DFT results

With RPBE ΔSCF on r2SCAN+rVV10 geometries, we obtain for a surface Ti atom (bonded to 5 N, and to N of the adsorbate; level with the adsorbate-free surface's top heavy atom; one of 4 alike) beside the adsorbed product of the step Sn(NMe2)4 → Sn(NMe2)3* + NMe2* on bare TiN(100) surface (coverage 0.86 per nm²) (remark: its lab check passed, but had no case like this; its calibration, in a metal, may not carry over; the product may have lower forms) a Ti 2p3/2 binding energy (referenced to the Fermi level, calibrated to one measured line) of 455.02 eV.

Calculations on a surface Ti atom (bonded to 5 O, and to O of the adsorbate; 1.6 Å below the adsorbate-free surface's top heavy atom) beside intact adsorbed EtOH on hydroxylated anatase TiO2(001), with 4.7 terminal OH per nm² (coverage 0.78 per nm²) with HSE06 ΔSCF on r2SCAN+rVV10 geometries (remark: the real surface's full reconstruction is left out; its calibration, in a metal, may not carry over; less sure for a transition metal in a compound) yield a binding energy Eb of the titanium 2p3/2 level with respect to the vacuum level of the surface without adsorbates (calibrated to one measured line) of 463.86 eV.